Within harmonic transition-state theory on RPBE//rev-vdW-DF2, *SiH₄ → *SiH₃ + *H on Mo(110) predosed with iodine to 6.2 atoms nm⁻² (simulation cell of 1.12 nm² in the surface plane) (remark: any barrier to entering the layer is left out; the saddle is mainly another motion than the bond's breaking) is found to have a common logarithm of the reaction probability per surface collision from the gas phase at 300 °C, layer blocking not included of -9.7.